Computed values

YNi2Pd4(171) surface (space group Cmmm)
functional: GGA-PBEsol
work function: 4.46 eV

MgFeIr2(331) surface (space group Fm-3m)
functional: r²SCAN
work function: 4.27 eV

Fe3Ni4(110) surface (space group I4/mmm)
functional: r²SCAN
work function: 4.92 eV

Fe4Be3Si (space group I4/mcm), (111) surface
functional: GGA-PBEsol
work function: 4.70 eV

Co4ZnGa3(211) surface (space group Im-3m)
functional: r²SCAN
work function: 4.48 eV

KWO3(110) surface (space group Pm-3m)
functional: r²SCAN
work function: 3.55 eV

La6CoIn2(110) surface (space group I4/mmm), no spin
functional: r²SCAN
work function: 2.81 eV

BaMn2N2 (space group I4/mmm), (001) surface
functional: r²SCAN
work function: 2.28 eV

Fe4AlGeO8 (space group P213), (100) surface
functional: r²SCAN
work function: 4.29 eV

Nb2Fe3Al(0001) surface (space group P63/mmc)
functional: r²SCAN
work function: 4.13 eV

Co2B(111) surface (space group I4/mcm)
functional: r²SCAN
work function: 4.70 eV

Cr2Te3(11-20) surface (space group P-31c)
functional: r²SCAN
work function: 5.31 eV

VMo (space group Imma), (015) surface
functional: r²SCAN
work function: 3.96 eV

Mn3Co2(20-25) surface (space group R-3m)
functional: r²SCAN
work function: 3.80 eV

Bi3Ni3O11(111) surface (space group Pn-3)
functional: r²SCAN
work function: 5.63 eV

LiV7As8 (space group C2/m), (421) surface
functional: r²SCAN
work function: 4.60 eV

beta-Nb2C(11-21) surface
functional: r²SCAN
work function: 4.30 eV

SrCu2Ni2F12(100) surface (space group Pn-3)
functional: r²SCAN+U
work function: 7.66 eV

LiCdBi(100) surface (space group Pnma)
functional: r²SCAN+D4
work function: 3.76 eV

HfZn3(310) surface (space group Cmcm)
functional: r²SCAN
work function: 4.42 eV

NbMnSi(101) surface (space group Pnma)
functional: r²SCAN
work function: 4.11 eV

Cr2N(10-10) surface (space group P-31m)
functional: r²SCAN
work function: 3.78 eV
expt.: Cr2N (P-31m): work function = 3.45 eV (film, 298 K, ion-plasma coating on steel, glow-discharge cleaned, contact potential difference)

CoNiGe(101) surface (space group Pnma)
functional: r²SCAN
work function: 4.61 eV

Cr2Te2S(011) surface (space group Pbcn)
functional: r²SCAN+rVV10
work function: 5.31 eV

V3Mn4C5(10-10) surface (space group P-3m1)
functional: r²SCAN
work function: 4.02 eV

NbNiAs(210) surface (space group Pnma), no spin
functional: GGA-PBEsol
work function: 4.46 eV

Y3AlH4(102) surface (space group P4/mmm)
functional: r²SCAN
work function: 3.37 eV

KV2NSe2(001) surface (space group P4/mmm)
functional: r²SCAN
work function: 1.43 eV

LaMnSiB3 (space group I4/mmm), (116) surface
functional: r²SCAN
work function: 3.72 eV

ScPt2Zn(331) surface (space group Fm-3m)
functional: r²SCAN
work function: 4.35 eV

TiNb3Be2B6 (space group P6/mmm), (20-21) surface
functional: r²SCAN
work function: 4.55 eV

NiPd2 (space group P-3m1), (0001) surface
functional: r²SCAN+rVV10
work function: 4.71 eV